DFT results

According to LAK on r2SCAN geometries, an O atom (bonded to 1 Ga and 2 Zn; 2.83 Å from the defect) at an O vacancy holding one H (charge +1; as H on metal; the missing O was bonded to 2 In, 1 Ga and 1 Zn; nearest metals In at 2.0 Å, Zn at 2.1 Å, Ga at 2.2 Å, In at 2.8 Å and Zn at 3.2 Å) in amorphous InGaZnO4 (remark: such values missed their lab check; a learned potential made the glass) has a ¹⁷O QCC (C_Q) of 5.37 MHz.